| Formula | System | Theory | Remark | Result |
|---|---|---|---|---|
| activated complex in the gas-phase protolytic reaction between W(OH)Br4 and H2O that yields W(OH)2Br3 and HBr | S = 1/2 pathway | ωB97X-D3(BJ) | - | absolute value of the imaginary frequency 637 1/cm; net Hirshfeld charge on the first reactant moiety -0.03 e; net spin population on the first reactant fragment 0.99 |
| transition state of the gas-phase ligand exchange PtH(CH3)(cod) + AlH3 → PtH2(cod) + AlH2(CH3) | singlet path, step 1 of 2; cod: 1,5-cyclooctadiene | ωB97X-D3(BJ) | - | absolute value of the imaginary frequency 132 1/cm; length of the additional Pt-Al bond between the two reactants 2.64 Å; Mayer bond order for the additional inter-reactant Pt-Al bond 0.38; net Hirshfeld charge on the first reactant moiety 0.32 e |
| transition state of the gas-phase ligand exchange Ir(acac)3 + AlH3 → IrH(acac)2 + AlH2(acac) | singlet path; acac: acetylacetonate | ωB97X-D3(BJ) | - | absolute value of the imaginary frequency 110 1/cm; length of the additional Ir-Al bond between the two reactants 2.69 Å; Mayer bond order for the additional inter-reactant Ir-Al bond 0.37; length of the additional C-Al bond between the two reactants 2.07 Å; Mayer bond order for the additional inter-reactant C-Al bond 0.69; net Hirshfeld charge on the first reactant moiety 0.15 e |
| activated complex in the gas-phase protolytic reaction between MoO2BrI and HI that yields MoO2I2 and HBr | on the singlet potential energy surface | ωB97X-D3(BJ) | - | absolute value of the imaginary frequency 540 1/cm; net Hirshfeld charge on the first reactant moiety -0.11 e |
| first transition state in the aqueous cleavage of the Zn-O bond of Zn(OH)(H2O)2-OSn(OH)3 (a cluster model of an oxide of In, Ga, Zn or Sn, such as IGZO or ITO) by F⁻ | 3 further explicit waters, etchant at 1 mol/L, a path on which the metal first binds the new group; at this point: Zn-F forms | B3LYP-D4/C-PCM | - | absolute value of the imaginary frequency 119 1/cm; ∠(incoming group···central atom–leaving group) 81 degrees |
| the transition state of the gas-phase abstraction AlH(CH3)2 + O → AlH(CH2)(CH3) + OH | triplet path | ωB97X-D3(BJ) | - | absolute value of the imaginary frequency 1565 1/cm; length of the additional Al-O bond between the two reactants 1.77 Å; Mayer bond order for the additional inter-reactant Al-O bond 0.97; length of the additional C-O bond between the two reactants 2.38 Å; Mayer bond order for the additional inter-reactant C-O bond 0.13; net Hirshfeld charge on the first reactant moiety 0.34 e |
| the transition state of the gas-phase oxidative addition Mo(EtCp)2 + H2 → MoH2(EtCp)2 | triplet path | ωB97X-D3(BJ) | - | absolute value of the imaginary frequency 668 1/cm; net Hirshfeld charge on the first reactant moiety 0.15 e; net spin population on the first reactant fragment 1.95 |
| the transition state of the gas-phase reaction Mo(N(CH3)2)4 + C6H5OH → Mo(OC6H5)(N(CH3)2)3 + HN(CH3)2 | singlet path; second reactant: a molecular model of a phenolic hydroxyl; surface modeled: an oxidised carbon mask, or a resist | ωB97X-D3(BJ) | - | absolute value of the imaginary frequency 822 1/cm; net Hirshfeld charge on the first reactant moiety 0.16 e |
| transition state of the gas-phase reaction MoH2Cp2 + Si(NH2)(OSiH3)3 → MoH2(NH2)Cp + Si(OSiH3)3(cyclo[CHCHCHCHCH]) | singlet path; second reactant: a molecular model of an amino group on oxide; surface modeled: silicon oxynitride | ωB97X-D3(BJ) | another of the model's groups binds in the highest saddle, which may lie too low | absolute value of the imaginary frequency 74 1/cm; length of the additional Mo-O bond between the two reactants 2.25 Å; Mayer bond order for the additional inter-reactant Mo-O bond 0.32; net Hirshfeld charge on the first reactant moiety 0.17 e |
| transition state of the gas-phase insertion WH2Cp2 + SiHCl → WH(SiH2Cl)Cp2 | on the singlet potential energy surface | ωB97X-D3(BJ) | - | absolute value of the imaginary frequency 716 1/cm; net Hirshfeld charge on the first reactant moiety 0.34 e |
| activated complex in the gas-phase protolytic reaction between SiH2I2 and CH3CH(CH3)OH that yields SiHI2OCH(CH3)2 and H2 | on the singlet potential energy surface | ωB97X-D3(BJ) | - | absolute value of the imaginary frequency 1390 1/cm; length of the additional Si-H bond between the two reactants 1.88 Å; Mayer bond order for the additional inter-reactant Si-H bond 0.19; net Hirshfeld charge on the first reactant moiety -0.17 e |
| SiHCl2CH2CH3 + Zn(C2H5)2 → SiHCl(CH2CH3)2 + Zn(C2H5)Cl ligand-exchange transition state in the gas phase | on the singlet potential energy surface | ωB97X-D3(BJ) | - | absolute value of the imaginary frequency 206 1/cm; length of the additional Si-Zn bond between the two reactants 2.68 Å; Mayer bond order for the additional inter-reactant Si-Zn bond 0.12; length of the additional Cl-Zn bond between the two reactants 2.57 Å; Mayer bond order for the additional inter-reactant Cl-Zn bond 0.27; net Hirshfeld charge on the first reactant moiety -0.09 e |